monoclinic Pt3Pd5Si8 [Pm, No. 6]; r2SCAN; shortest bond length from Si to its first coordination sphere 2.415 Å; longest Si bond length in the first coordination shell 2.823 Å
monoclinic ordered Ge0.25Si0.75C [Cm, No. 8]; PBEsol; shortest bond length from Si to its first coordination sphere 1.873 Å; longest Si bond length in the first coordination shell 1.923 Å
monoclinic Pd2Ni2SiGe3 [Pm, No. 6]; r2SCAN; shortest bond length from Si to its first coordination sphere 2.364 Å; longest Si bond length in the first coordination shell 2.722 Å
CoIr2Ni5Si8 [Pm]; r2SCAN; shortest bond length from Si to its first coordination sphere 2.221 Å; longest Si bond length in the first coordination shell 2.700 Å
monoclinic ordered Ge0.8Si0.2 [C2/m, No. 12]; PBE; shortest bond length from Si to its first coordination sphere 2.378 Å; longest Si bond length in the first coordination shell 2.449 Å
HfTi3Ge2Si6 [P2]; PBE; shortest bond length from Si to its first coordination sphere 2.574 Å; longest Si bond length in the first coordination shell 3.337 Å
monoclinic SnGeSi [Cm, No. 8]; PBE; shortest bond length from Si to its first coordination sphere 2.363 Å; longest Si bond length in the first coordination shell 2.627 Å
SiSe2 [C2]; PBEsol; shortest bond length from Si to its first coordination sphere 2.274 Å; longest Si bond length in the first coordination shell 2.324 Å
monoclinic Ti4AlSi3 [Pm, No. 6]; r2SCAN; shortest bond length from Si to its first coordination sphere 2.407 Å; longest Si bond length in the first coordination shell 2.812 Å
monoclinic Zr2TiPtSi4 [Pm, No. 6]; r2SCAN; shortest bond length from Si to its first coordination sphere 2.433 Å; longest Si bond length in the first coordination shell 2.951 Å
monoclinic ordered Si0.5Ge2.5N4 [Pm, No. 6]; PBEsol; shortest bond length from Si to its first coordination sphere 1.742 Å; longest Si bond length in the first coordination shell 1.788 Å
monoclinic RuCo4Si10 [C2/m, No. 12]; PBE; shortest bond length from Si to its first coordination sphere 2.276 Å; longest Si bond length in the first coordination shell 2.856 Å